Simulation summary

Cd2SnGeAs4 (I-4) by LDA -> alloy formation enthalpy from the I-42d parent compounds CdSnAs2 and CdGeAs2 3.070 meV per atom, highest Gamma-point phonon wavenumber of the calculated cell 254.0 1/cm